amorphous Ga2O3, Ga atom (neighbours O at 1.85, 1.88 and 1.93 Å; H at 2.05 Å; nearest metal Ga at 3.09 Å; 1.83 Å from the defect) with the most spin in its sphere at an O vacancy holding one H (charge 0; as H on metal; the missing O was bonded to 3 Ga; nearest metals Ga at 1.8 Å, Ga at 2.2 Å, Ga at 2.2 Å, Ga at 3.0 Å and Ga at 3.2 Å) by HSE06 on r2SCAN geometries (remark: not checked against measurements; a learned potential made the glass; this method's Ga and In couplings were 30 to 70% too small in two measured radicals; the isotropic part lacks core polarization; this form is never the stable one in HSE06) -> ⁶⁹Ga isotropic HFC constant 4112 MHz, ⁶⁹Ga principal HFCC (smallest in magnitude) 4041 MHz, ⁶⁹Ga hyperfine tensor eigenvalue of second-largest magnitude 4045 MHz, principal ⁶⁹Ga hyperfine coupling constant of largest magnitude 4250 MHz
low-density a-InGaZnO$_4$ (ρ = 5.24 g/cm³), Ga atom (neighbours O at 1.80, 1.81, 1.87 and 1.91 Å; nearest metal Zn at 2.81 Å; 4.84 Å from the defect) at an O vacancy holding one H (charge 0; as H on metal; the missing O was bonded to 1 In, 1 Ga and 1 Zn; nearest metals Zn at 2.1 Å, Ga at 2.2 Å, In at 2.3 Å, Zn at 2.8 Å and In at 3.0 Å) by HSE06 on r2SCAN geometries (remark: not checked against measurements; a learned potential made the glass; this method's Ga and In couplings were 30 to 70% too small in two measured radicals; the isotropic part lacks core polarization; this form is never the stable one in HSE06) -> ⁶⁹Ga isotropic HFC constant 51.2 MHz, ⁶⁹Ga principal HFCC (smallest in magnitude) 47.9 MHz, ⁶⁹Ga hyperfine tensor eigenvalue of second-largest magnitude 48.3 MHz, principal ⁶⁹Ga hyperfine coupling constant of largest magnitude 57.4 MHz